| compound | symmetry | case | observed | theory | remark | calculated E_gap [eV] |
|---|---|---|---|---|---|---|
| MgNbVO6 | Cm | - | - | PBEsol | - | 2.51 |
| intermetallic Y3TaCo8 | R3m, #160 | - | - | mBEEF | - | 0.00 |
| Ti4SnS10 | C2/m | +3.6% biaxial strain in the (001) plane, other dimensions held | - | LDA | - | 0.23 |
| MgAu2Ga | Fm-3m | - | - | HSE06 | - | 0.00 |
| tantalum vanadium oxide (TaVO4) | Pmc21, #26 | - | - | HSEsol | doubtful | 2.56 |
| tantalum aluminum fluoride (TaAlF5) | Immm, #71 | - | - | r2SCAN | doubtful: a missing or small moment may come from starting with too little spin, or none | 0.00 |
| Al4GaBP6 | P3m1, #156 | at the lattice parameters of GaAl4BAs6 | - | PBEsol | - | 0.65 |
| Rb3SbO4 | Imm2 | on the lattice of Cs3SbO4 | - | SCAN | - | 2.87 |
| CsKSnF6 | P312 | - | - | HSE06 | - | 7.78 |
| Zr2CrMnFe2 | Cmcm | - | - | WC | doubtful | 0.00 |
| Pt3NiSrS5O3 | Cm, #8 | - | - | PBEsol+DMFT | - | 0.51 |
| intermetallic Pd8Ni3Pt | P1, #1 | uniaxially strained by +1.6% along [100], zero transverse strain | - | HSE06 | - | 0.00 |
| ilmenite NiTiO3 | R-3 | - | - | PBEsol | - | 0.76 |
| AlGaSSe2 | Imm2 | - | - | PBEsol0 | - | 3.51 |
| In2CdSiO6 | R3, #146 | uniaxial [0001] strain of +4.5% | - | evGW0@r2SCAN | - | 2.76 |
| tin scandium telluride (Sn2Sc2Te5) | P-3m1, #164 | - | - | HSE06 | - | 0.43 |
| intermetallic HfTiNi | Pnma, #62 | - | - | LDA | - | 0.00 |
| zinc manganese titanium oxide (ZnMn2TiO6) | R3, #146 | - | - | r2SCAN+rVV10 | - | 1.10 |
| ordered Ge0.875Si0.125C | R3m, #160 | under 0.5 GPa pressure | - | GFN1-xTB (tight binding) | - | 0.00 |
| In2Al5P6As | R3m | - | - | r2SCAN+rVV10 | - | 1.51 |
| hafnium tin sulfide (HfSnS4) | P-3m1, #164 | at the lattice parameters of HfTiS4 | - | r2SCAN+D3(BJ) | - | 1.09 |
| intermetallic YCo2NiGa4 | R-3m, #166 | uniaxial [0001] strain of -0.5% | - | HISS | - | 0.00 |
| ordered GeSe0.25Te0.75 | Pmc21, #26 | biaxial ε∥ = +3%, (001) plane | - | evGW0@r2SCAN | - | 0.64 |
| bcc elemental antimony | - | - | Sb (amorphous): band gap = 0.1 eV | r2SCAN | - | 0.00 |